{"compound": "Si at Hf's lattice site in an m-HfO2(010) stack between TiN(001) electrodes", "system": "interface 1, m-HfO2 side, 3.1 Å from the electrode's surface plane, site bonded to 7 O, 9.4×10¹³ /cm²", "method": "hybrid DFT (HSE06)", "remark": "one site in one model; includes another atom's leaving its site", "number of Bader electrons that the electrode gains from the defect": 0.07, "Bader charge of the Si atom [e]": 3.31}